First-principles data

Q: What does TASK give for V_O + N near the interface of a-Hf₀.₅Zr₀.₅O₂ on a-SiO₂ (1.2 Å into the a-Hf₀.₅Zr₀.₅O₂ from interface 1) (remark: one site in one model; a metastable level in HSE06; the same calculation in HSE06 missed its lab check)?
A: The trap energy ET − EV for the 0/-1 transition, with respect to the a-Hf₀.₅Zr₀.₅O₂ valence band is 1.29 eV.

Task: estimate the binary-encounter-Bethe (BEB) theory on G0W0 levels//ωB97X-D3(BJ) result for gaseous CoCl3 (name: cobalt trichloride) (remark: not checked against measurements).
Answer: total electron-impact ionization cross section at 12 eV 0.0459 Å², total electron-impact ionization cross section at 15 eV 1.54 Å², total electron-impact ionization cross section at 20 eV 4.52 Å², total electron-impact ionization cross section at 30 eV 8.51 Å², total electron-impact ionization cross section at 50 eV 11.9 Å² and total electron-impact ionization cross section at 70 eV 12.7 Å²

Q: What does ωB97M-V//PBE0-D3(BJ) give for the gas-phase reaction Zn(C5Me5)2 → Zn(C5Me5) + C5Me5 (remark: not checked against measurements)?
A: The free energy change ΔG for the reaction at 700 K, 1 bar is 100 kJ/mol.

Q: What does PBEsol on r2SCAN geometries give for Si on Zr's site (3.2 Å into the orthorhombic Hf0.5Zr0.5O2 from the electrode's outer plane that the polarization points away from; nearest its centre are Si at 0.0 Å, O at 1.6 Å and O at 1.6 Å) in a stack of orthorhombic Hf₀.₅Zr₀.₅O₂ slab between the (111) surfaces of two TiN electrodes, with a further 5.6 O atoms per square nanometre (remark: atoms' shifts narrowly missed their lab check; one small model of the interface; the oxide has a head-to-head domain wall)?
A: The initial-state O 1s BE shift due to the defect for the atom with the 3rd highest of 3 distinct values 1.6 Å from its center is 0.03 eV, the change in O 1s binding energy on introducing the defect (initial-state model, single-atom value, 2nd highest among 3 kinds of site 1.6 Å from the defect centre) is 0.22 eV, the defect-induced O 1s XPS binding energy shift in the initial-state approximation for the one atom of the highest-valued of 3 types located 1.6 Å from the center of the defect is 0.43 eV, the defect-induced initial-state O 1s CLS of a single atom at 1.7 Å from the centre of the defect is 0.08 eV, the defect-induced initial-state Hf 4f CLS of a single atom at 3.0 Å from the centre of the defect is -0.01 eV and the defect-induced O 1s BE shift without final-state effects (one atom 3.1 Å from the defect center, lower signed value of the 2 site types there) is -0.61 eV.

Task: estimate the RPBE//rev-vdW-DF2 result for the reaction H2* + Cl* → HCl* + H* on Ru/Si-terminated CsCl-type RuSi(110) precovered with 8.2 Cl per nm² (0.97 nm² surface supercell) (remark: the layer rearranges into a higher form than its reference, and a lower one may exist; the surface itself rearranges; the layer has a lower arrangement that the search missed; the search may have missed a lower arrangement of the layer).
Answer: Ea relative to separately adsorbed reactants 1.02 eV

Q: What does B3LYP-D4/C-PCM give for the second intermediate in the aqueous cleavage of the Si-O bond of SiF3-OAl(OH)2(H2O) (a cluster model of a silicate of Al) by water (3 further explicit waters, in pure water, associative path; at this point: adduct)?
A: The length of the Si–O bond to the leaving group is 1.796 Å.

Task: estimate the r2SCAN with half a core hole result for a hydroxyl's O at interstitial H (charge +1) in amorphous In-Ga oxide (In:Ga = 1:5) (remark: such values missed their lab check; a learned potential made the glass; some sites include a lasting rearrangement of the glass).
Answer: mean O K-edge absorption onset over 32 sites (cross-section threshold 0.25 Mb, 1 eV broadening, calibrated to the measured ZnO peak) 534.08 eV, 32-site minimum of the O K-shell photoabsorption threshold Eth (0.25 Mb crossing, 1 eV smearing, calibrated to the experimental ZnO peak position) 533.27 eV, max E_onset of the O K edge (32 sites, σ_abs = 0.25 Mb, broadening 1 eV, aligned to exp. ZnO peak) 535.27 eV, standard deviation (1σ) of the O K-edge absorption onset over 32 sites 0.46 eV, site-averaged O K-edge XANES onset energy (14 sites with 2 Ga nearest neighbors, 0.25 Mb cross-section criterion, 1 eV broadening, energy scale aligned with the measured ZnO peak) 534.43 eV and average O K-edge NEXAFS onset energy (5 sites each bonded to 2 In and 1 Ga, 0.25 Mb cross-section criterion, 1 eV broadening, aligned using the experimental ZnO peak) 533.79 eV

Q: What does B3LYP-D4/C-PCM give for the intermediate (INT) along the aqueous-phase pathway for Ge–O bond breaking by F⁻ in the GeH(SiH₃)₂-OH cluster model of SiGe (3 further explicit waters, etchant at 1 mol/L, associative path; at this point: adduct)?
A: The length of the Ge–O bond to the leaving group is 1.922 Å, the germanium–fluorine distance in the new bond is 2.348 Å and the entering group–reaction centre–leaving group bond angle is 175 °.

Task: estimate the DFT-HSE06 result for C(Al) in w-aluminum nitride (μ_tot(q = +2) = 1 μB, μ_tot(q = +1) = 0 μB).
Answer: (2+/1+) thermodynamic transition level above the valence band edge 0.32 eV and (2+/1+) thermodynamic transition level below the conduction band edge 5.27 eV

Q: What does r2SCAN molecular dynamics give for a recoiling O atom in HfO2 (monoclinic baddeleyite structure, axes a < b < c, β = 99°, bonded to 4 Hf, 192-atom cell at 0 K, kicked along [-0.2 -0.29 -1], 33° from pointing at a bonded neighbour, on a line that passes 0.9 Å from the O atom 2.5 Å ahead, one trajectory after a recoil of 42.8 eV)?
A: The PKA displacement at t = 2.48 fs is 0.56 Å, the PKA displacement at t = 3.98 fs is 0.88 Å, the PKA displacement at t = 5.54 fs is 1.18 Å, the PKA displacement at t = 8.54 fs is 1.64 Å, the PKA displacement at t = 12.63 fs is 2.16 Å and the PKA displacement at t = 18.89 fs is 2.79 Å.

Task: estimate the DFT-r2SCAN result for the F(O)–Hf(Y) pair in cubic yttrium oxide (Ia-3, cubic) (ground-state structure at each charge state q) (remark: the pair may not be bound; its two charges lie on unlike sites or axes; not checked against measurements).
Answer: (2+/0) thermodynamic transition level above the valence band edge 3.89 eV, rate of change with pressure of ET − EV for the (+2/0) level 8 meV/GPa and d(EC − ET)/dp, +2/0 level 19 meV/GPa

Task: estimate the rev-vdW-DF2 result for the band of the O-H stretch of hydrogen-bonded OH bonded to Hf and Si (one mode per cell) at the reacting site before the step O-HfCl3* + H2O2 → O-HfCl2(OOH)* + HCl (earlier: HfCl4 binds at O-H and loses Cl as HCl) on α-cristobalite SiO2(101) with 4.9 single silanols per nm² (1.6 nm² cell) (remark: not checked against measurements).
Answer: IR band intensity per simulation cell (electric field along the surface normal) 0.7 km/mol

Task: estimate the DFT-r2SCAN result for copper(I) iodide (CuI) (F-43m, cubic) (sheared along [11-2] on (111), cell otherwise free to relax) (remark: on a coarse k-mesh that may miss the band edges).
Answer: band gap at the r2SCAN maximum stress 1.36 eV

Q: What does r2SCAN+rVV10 give for the reaction Al-N + H2 → Al-H + H-N of one molecule with one Al-N bond in a-Al₃O₃N (lowest value found among bonds of this type) (remark: this method missed its lab check on reaction energies; a learned potential made the glass; the search is unsure in glasses with a metal)?
A: The net reaction energy E_rxn (reference: molecule in vacuum and empty glass matrix, negative values favorable) is 0.02 eV.

Task: estimate the PBEsol with a finer k-mesh on r2SCAN+rVV10 geometries result for a shorted capacitor of polar (Pca21) Hf0.5Zr0.5O2 (001) between Ta(001) electrodes (8 cation planes thick, ordered alloy, bcc Ta strained to fit the film, abrupt single-domain model, polarization counted from cubic fluorite) (remark: the same calculation in r2SCAN+rVV10 missed its lab check; includes any change in the interface's bonding).
Answer: ferroelectric modulation of the electron barrier height (polarisation away from minus towards the electrode) 0.25 eV

Q: What does r2SCAN+rVV10//rev-vdW-DF2 give for bond cleavage in cyclo[C(CO)CHCHCHCH]* yielding cyclo[CCHCHCHCH]* and CO* on the Ir(100) slab (remark: the same calculation in rev-vdW-DF2 missed its lab check)?
A: The intrinsic activation energy of the surface step, from the adsorbed reactant is 0.66 eV and the transition-state energy referenced to the vapor-phase reactant is -3.92 eV.

Task: estimate the HSE06 on r2SCAN+rVV10 geometries result for ZnO in the NaCl (B1) structure containing 16.7% lithium and 16.7% scandium on the metal sites (fully relaxed Zn₃₂Li₈Sc₈O₄₈ supercell, one special quasi-random structure) (remark: this method missed its lab check).
Answer: calculated E_gap (counting any defect levels) 3.72 eV

Task: estimate the ωB97M-V/C-PCM//B3LYP-D4 result for the aqueous cleavage of the Si-N bond of SiF3-NHSi(OH)3 (a cluster model of silicon nitride) by H3PO4 (3 further explicit waters, etchant at 1 mol/L, associative path) (remark: this method missed its lab check; the vibrations don't confirm a saddle).
Answer: free energy of the Si–O bond-forming transition state TS1 relative to the isolated reactants at 25 °C 19.1 kJ/mol

Q: What does binary-encounter-Bethe (BEB) theory on G0W0 levels//ωB97X-D3(BJ) give for gaseous TiCl4(thf) (name: tetrachloro(tetrahydrofuran)titanium) (remark: not checked against measurements)?
A: The total electron-impact ionization cross section at 100 eV is 28.7 Å², the total electron-impact ionization cross section at 200 eV is 22.7 Å², the total electron-impact ionization cross section at 500 eV is 13.2 Å² and the total electron-impact ionization cross section at 1000 eV is 8.00 Å².

Q: What does LAK on r2SCAN geometries give for an O atom (bonded to 2 In and 2 Zn; 2.52 Å from the defect) at an O vacancy with one H 3.4 Å away (charge -1; as H on metal; the missing O was bonded to 3 In and 1 Zn; the metals nearest to the vacant site are In at 1.7 Å, In at 2.0 Å, In at 2.4 Å, In at 2.5 Å and Zn at 3.7 Å) in amorphous In-Zn-O with In:Zn = 5:1 (remark: such values missed their lab check; a learned potential made the glass; the structure isn't a minimum in HSE06; it may ionize in a larger cell; metals trap two of the electrons, and in HSE06 such forms are almost never as stable as charge +1)?
A: The NQCC C_Q for ¹⁷O is -3.78 MHz.

Q: What does optB88-vdW//rev-vdW-DF2 give for the reaction (CH3)2NNH2* → N(CH3)2* + NH2* on Ru(0001) precovered with 1.3 cod per nm² (1.59 nm² cell, cod: 1,5-cyclooctadiene) (remark: the same calculation in rev-vdW-DF2 missed its lab check on clean surfaces' barriers)?
A: The intrinsic activation energy of the surface step, from the adsorbed reactant is 0.23 eV.

Q: What does dielectric-dependent r2SCAN hybrid on r2SCAN geometries give for Ti substituting for Ga at the As core of a 90° Shockley partial in gallium arsenide (GaAs) (F-43m, cubic) (Burgers vector 1/6⟨112⟩, line along ⟨110⟩, glide plane (111), core structure: glide set, with the double-period reconstruction, one defect per 16.0 Å of line) (remark: the same calculation in r2SCAN missed its lab check in Si; includes the potential of a charged line, which depends on the cell)?
A: The defect–dislocation interaction energy at EF = Eg/2 above the VBM, attraction counted as positive, charge -1 at the core and 0 in bulk is 0.91 eV.

Q: What does DFT-r2SCAN give for Hf migration by the vacancy mechanism in ZrSi2 (Cmcm) (on Zr's site, paired with a vacancy of Zr, axes c < a < b) (remark: not checked against measurements; activation energies built on it missed their lab check)?
A: The migration barrier within the (010) plane is 5.27 eV, the upper bound on the barrier to 3D long-range migration, Em is 5.89 eV and the energy of the highest solute–vacancy exchange transition state above the lowest-energy solute–vacancy pair is 5.14 eV.

Q: What does r2SCAN ΔSCF give for C on O's site next to interstitial Cu in α-Al2O3 (R-3c) (charge -1, atom: C with 4 Al at 1.86 to 1.95 Å and 1 Cu at 1.89 Å, part of the defect) (remark: such values missed their lab check)?
A: The initial-state contribution to the C 1s core-level shift relative to substitutional C on the Al site in charge state +1 is -12.10 eV.